{"compound": "α-cristobalite SiO2(101) with 4.9 single silanols per nm²", "system": "reaction O-H* + Mo(PhEt)2 → O-Mo(PhEt)(PhEt·H)* (Mo(PhEt)2 = bis(ethylbenzene)molybdenum), 1.63 nm² cell", "method": "ωB97M-V//r2SCAN+rVV10", "remark": "not checked against measurements", "reaction energy before product desorption, relative to the separated reactants [eV]": -0.63}
{"compound": "Cu (111), bare", "system": "reaction Ru(C6H6)(chd) → C12H13Ru* + H* (by C-H scission; Ru(C6H6)(chd) = (benzene)(1,3-cyclohexadiene)ruthenium) at a full inhibitor layer of butanethiol (bound by BuSH → C4H9S* + ½ H2; 6.1 per nm²), less one molecule per cell,, 1.48 nm² supercell, gas pressure 10 Pa", "method": "transition-state theory on r2SCAN+rVV10", "remark": "not checked against measurements; with estimated vibrations", "Arrhenius activation energy of the reaction from the adsorbed state at 250 °C [eV]": 2.47, "base-10 logarithm of the Arrhenius A factor for reaction from the adsorbed precursor state in s⁻¹ at 250 °C": 13.5, "log10 of the surface reaction rate constant relative to the adsorbed state, k in s⁻¹, T = 250 °C": -10.3, "log10 of the backward rate constant (s⁻¹) at 250 °C": 9.6, "log10 γ (γ = reaction probability per collision) at 250 °C": -23.4}
{"compound": "W (110), bare", "system": "H2O adsorbed on a full inhibitor layer of isopropanol (bound by iPrOH → C3H7O* + ½ H2; 4.0 per nm²), cell footprint 1.48 nm²", "method": "transition-state theory on rev-vdW-DF2//r2SCAN+rVV10", "remark": "r2SCAN+rVV10 missed its lab check on layers' densities and losses; includes a rearrangement of the surface", "decadic logarithm of the molecular desorption rate constant in s⁻¹ at 150 °C": 12.3}
{"compound": "hydroxylated m-HfO2(-111) (2.3 terminal OH/nm², 2.3 bridging OH/nm²)", "system": "reaction O-H* + HfCp(NMe2)3 → O-Hf(NMe2)3* + CpH (HfCp(NMe2)3 = (cyclopentadienyl)tris(dimethylamido)hafnium), cell footprint 1.31 nm²", "method": "r2SCAN+rVV10", "remark": "this method missed its lab check on barriers; a lower path may exist", "activation energy Ea referenced to the adsorbed state [eV]": 0.95, "ΔE‡ relative to the separated reactants [eV]": -0.55}
{"compound": "TiN(111), with a full layer of F in the places of the next N", "system": "reaction MoOCl4 → MoCl4* + O* (in which further bonds part too), 0.93 nm² cell, gas at 10 Pa", "method": "transition-state theory on rev-vdW-DF2//r2SCAN+rVV10", "remark": "this method missed its lab check on sticking probabilities; a structure isn't fully relaxed; includes a rearrangement of the surface; its electronic state is in doubt; other bonds change too; the path was followed in a higher electronic state; the saddle may be that of another motion", "Arrhenius activation energy of the reaction from the adsorbed state at 250 °C [eV]": 0.40, "log10 of the surface reaction rate constant relative to the adsorbed state, k in s⁻¹, T = 250 °C": 8.8}
{"compound": "bare Ru(0001)", "system": "reaction [C8H17S]* + HfCp(NMe2)3 → NMe2* + [C8H17S]Hf(C5H5)(NMe2)2 (HfCp(NMe2)3 = (cyclopentadienyl)tris(dimethylamido)hafnium) at a full inhibitor layer of 1-octanethiol (bound by OctSH → C8H17S* + ½ H2; 5.7 per nm²), less one molecule per cell,, 1.57 nm² cell, gas at 10 Pa", "method": "transition-state theory on rev-vdW-DF2//r2SCAN+rVV10", "remark": "not checked against measurements; from a constrained structure, not a true saddle; the reference layer relaxed to a lower form; with estimated vibrations", "log10 of the surface reaction rate constant relative to the adsorbed state, k in s⁻¹, T = 250 °C": -47.8}
{"compound": "amorphous Al2O3 with 7.2 OH per 100 Å² of surface", "system": "reaction ZnEt2 → ZnEt* + Et* (ZnEt2 = diethylzinc), cell footprint 1.11 nm²", "method": "optB88-vdW//r2SCAN+rVV10", "remark": "not checked against measurements; one patch of a glass that a learned potential made; other bonds change too; the slab has a lower form", "reaction energy before product desorption, relative to the separated reactants [eV]": -0.15}
{"compound": "Ta (110), bare", "system": "reaction RuO4 → Ru* + O* + O* + O* + O* (in which further bonds part too), cell footprint 1.23 nm²", "method": "optB88-vdW//r2SCAN+rVV10", "remark": "not checked against measurements; other bonds change too", "reaction energy before product desorption, relative to the separated reactants [eV]": -15.61}
{"compound": "wurtzite CoO(0001) with 5.7 bridging OH per nm² (a model of cobalt's native oxide)", "system": "reaction O-[C3H9Si]* + HfCl4 → O-HfCl3* + [C3H9Si]Cl at a full inhibitor layer of (dimethylamino)trimethylsilane (bound by SiMe3(NMe2) + H* → SiC3H9* + C2H7N; 2.8 per nm²), 1.40 nm² cell, gas at 10 Pa", "method": "transition-state theory on optB88-vdW//r2SCAN+rVV10", "remark": "not checked against measurements; this method nearly closes the oxide's gap; with estimated vibrations", "Arrhenius activation energy of the reaction from the adsorbed state at 250 °C [eV]": 1.35, "log10 of the surface reaction rate constant relative to the adsorbed state, k in s⁻¹, T = 250 °C": -2.9, "log10 γ (γ = reaction probability per collision) at 250 °C": -16.2}
{"compound": "disordered RuO2 layer on Ru(0001), with 3.8 OH per nm² (a model of ruthenium's native oxide)", "system": "reaction C5H7O2* + H* → Hacac at a full inhibitor layer of acetylacetone (enol) (bound by Hacac + OH* → C5H7O2* + H2O; 2.5 per nm²), 1.57 nm² cell", "method": "optB88-vdW//r2SCAN+rVV10", "remark": "r2SCAN+rVV10 missed its lab check on layers' densities and losses; its electronic state is in doubt; one patch of a glass that a learned potential made; other bonds change too", "reaction energy ΔE, products in the adsorbed state [eV]": 1.81, "ΔE_rxn to the separated products [eV]": 2.97, "E_des of the gaseous product [eV]": 1.16}
{"compound": "amorphous MoO3 with 4.1 OH per nm² (a model of molybdenum's native oxide)", "system": "reaction Ru(EtCp)2 → C14H17Ru* + H* (by C-H scission; Ru(EtCp)2 = bis(ethylcyclopentadienyl)ruthenium) at a full inhibitor layer of pyridine (bound by pyridine → C5H4N* + H*; 2.0 per nm²), less one molecule per cell,, 1.46 nm² cell", "method": "r2SCAN+rVV10", "remark": "not checked against measurements; one patch of a glass that a learned potential made", "reaction energy before product desorption, relative to the separated reactants [eV]": 0.47}
{"compound": "native oxide of tungsten, modeled as amorphous WO3 with 4.1 OH per nm²", "system": "reaction O-H* + HfCl4 → O-HfCl3* + HCl at a full inhibitor layer of 3-hexyne (bound by hexyne + H* → C6H11*; 2.7 per nm²), less one molecule per cell,, cell footprint 1.46 nm²", "method": "r2SCAN+rVV10", "remark": "one patch of a glass that a learned potential made", "q_Bader of the reacting H atom at the transition state [e]": 0.37, "q_Bader of the reacting Hf atom at the transition state [e]": 2.54, "q_Bader of the reacting Cl atom at the transition state [e]": -0.35}
{"compound": "Co (0001), bare", "system": "reaction C5H7O2* + H2O → Hacac + OH* at a full inhibitor layer of acetylacetone (enol) (bound by Hacac → C5H7O2* + ½ H2; 2.7 per nm²), 1.47 nm² supercell, gas pressure 10 Pa", "method": "transition-state theory on optB88-vdW//r2SCAN+rVV10", "remark": "r2SCAN+rVV10 missed its lab check on layers' densities and losses; a higher saddle may lie on the way", "Arrhenius activation energy of the reaction from the adsorbed state at 250 °C [eV]": 0.68, "log10 of the surface reaction rate constant relative to the adsorbed state, k in s⁻¹, T = 250 °C": 4.3, "log10 of the backward rate constant (s⁻¹) at 250 °C": 12.7, "log10 γ (γ = reaction probability per collision) at 250 °C": -7.8}
{"compound": "amorphous InGaZnO4 with 6.9 OH per 100 Å² of surface", "system": "reaction O-H* + Ru(dmbd)(CO)3 → O-Ru(CO)3(dmbd·H)* (Ru(dmbd)(CO)3 = tricarbonyl(2,3-dimethylbutadiene)ruthenium), cell footprint 1.16 nm²", "method": "HSE06-D3(BJ)//r2SCAN+rVV10", "remark": "not checked against measurements; one patch of a glass that a learned potential made; the slab has a lower form", "reaction energy before product desorption, relative to the separated reactants [eV]": 0.30}
{"compound": "β-Si3N4(0001) with 6.0 OH and 6.0 NH per nm², carrying the product of O-H* + Ru(PhEt)(Et-chd) → O-Ru(PhEt)(Et-chd·H)*", "system": "H2 adsorbed, 1.50 nm² cell", "method": "transition-state theory on ωB97M-V//r2SCAN+rVV10", "remark": "not checked against measurements; the slab has a lower form", "decadic logarithm of the molecular desorption rate constant in s⁻¹ at 150 °C": 12.8, "decadic logarithm of the molecular desorption rate constant in s⁻¹ at 250 °C": 12.8, "decadic logarithm of the molecular desorption rate constant in s⁻¹ at 350 °C": 12.8, "decadic logarithm of the molecular desorption rate constant in s⁻¹ at 450 °C": 12.7}